Simulation summary

compound & symmetry & system & theory & free path beyond which half of the heat is carried at 300 K by the Boltzmann equation in a learned potential [nm] \\
\hline
ZnNaP & P4/nmm & temperature: 300 & Boltzmann equation in PET-MAD (on a structure that the potential relaxed and DFT didn't) & 16.4 \\